## Co2P2O7·2H2O [P21/c]
r2SCAN+U results
formation energy: -1.8 eV per atom